With DFT (PBE), we obtain for the (10-11) face of hexagonal-diamond Ge (14.0-Å-thick slab passivated with hydrogen) a surface energy relative to the bulk and H2 molecules of 0.398 J/m².

Calculations on the (111) surface of diamond cubic Si (Fd-3m) (9.4 Å film, hydrogen-capped) with DFT (PBEsol) yield a surface energy relative to the bulk and H2 molecules of 0.145 J/m².

Calculations on the (10-10) face of 4H-SiC (10.7-Å-thick slab passivated with hydrogen) with DFT (PBE) (remark: doubtful: it includes the strain energy of another functional's geometry) yield a surface energy relative to the bulk and H2 molecules of -0.089 J/m².

With PET-OMAD-S (machine-learned potential), we obtain for the (110) face of alpha-Sn (#227) (9.3-Å-thick slab passivated with hydrogen) a surface energy relative to the bulk and H2 molecules of 0.497 J/m².

Calculations on the (100) face of Si<sub>3</sub>GeSn<sub>2</sub> (#119) (6.2-Å-thick slab passivated with hydrogen) with PW91 (remark: doubtful: it includes the strain energy of another functional's geometry) yield a surface energy relative to the bulk and H2 molecules of 0.141 J/m².

Calculations on the (001) face of GeSi<sub>2</sub> (#15) (9.7-Å-thick slab passivated with hydrogen) with BLYP (remark: doubtful: it includes the strain energy of another functional's geometry) yield a surface energy relative to the bulk and H2 molecules of 0.052 J/m².

Calculations on the (100) face of ordered Sn<sub>0.5</sub>Si<sub>0.5</sub> (#51) (4.3-Å-thick slab passivated with hydrogen) with DFT-LDA yield a surface energy relative to the bulk and H2 molecules of 0.110 J/m².

Calculations on the (010) surface of SiGe (Amm2) (13.9 Å film, hydrogen-capped) with r2SCAN meta-GGA (remark: doubtful: it includes the strain energy of another functional's geometry) yield a surface energy relative to the bulk and H2 molecules of 0.223 J/m².

Calculations on the (10-10) surface of SnGe3 (P-3m1) (3.6 Å film, hydrogen-capped) with r2SCAN+D3(BJ)-ATM (remark: doubtful: it includes the strain energy of another functional's geometry) yield a surface energy relative to the bulk and H2 molecules of 0.347 J/m².

Calculations on the (100) face of ordered Sn<sub>0.25</sub>Si<sub>0.75</sub> (#10) (17.1-Å-thick slab passivated with hydrogen) with DFT-LDA (remark: doubtful: it includes the strain energy of another functional's geometry) yield a surface energy relative to the bulk and H2 molecules of 0.136 J/m².

Calculations on the (11-20) surface of Ge3Si (P3m1) (11.9 Å film, hydrogen-capped) with LAK (remark: doubtful: it includes the strain energy of another functional's geometry) yield a surface energy relative to the bulk and H2 molecules of 0.201 J/m².

Calculations on the (110) face of ordered Sn<sub>0.5</sub>Ge<sub>0.25</sub>Si<sub>0.25</sub> (#12) (18.3-Å-thick slab passivated with hydrogen) with RPBE+D3 (remark: doubtful: it includes the strain energy of another functional's geometry) yield a surface energy relative to the bulk and H2 molecules of 0.599 J/m².

Calculations on the (001) face of ordered Ge<sub>0.4</sub>Si<sub>0.6</sub> (#12) (16.0-Å-thick slab passivated with hydrogen) with DFT (PBEsol) yield a surface energy relative to the bulk and H2 molecules of 0.410 J/m².

Calculations on the (010) face of SnSi<sub>2</sub>Ge<sub>3</sub> (#44) (12.1-Å-thick slab passivated with hydrogen) with DFT-LDA (remark: doubtful: it includes the strain energy of another functional's geometry) yield a surface energy relative to the bulk and H2 molecules of 0.099 J/m².

With r2SCAN meta-GGA, we obtain for the (111) surface of C (Fd-3m) (16.4 Å film, hydrogen-capped) (remark: doubtful: it includes the strain energy of another functional's geometry) a surface energy relative to the bulk and H2 molecules of -0.951 J/m².

Calculations on the (11-20) face of ordered Si<sub>0.5</sub>Ge<sub>0.25</sub>Sn<sub>0.25</sub> (#160) (8.2-Å-thick slab passivated with hydrogen) with DFT (PBE) (remark: doubtful: it includes the strain energy of another functional's geometry) yield a surface energy relative to the bulk and H2 molecules of 0.199 J/m².

Calculations on the (010) surface of GeSi5 (Imm2) (11.6 Å film, hydrogen-capped) with DFT-LDA (remark: doubtful: it includes the strain energy of another functional's geometry) yield a surface energy relative to the bulk and H2 molecules of 0.116 J/m².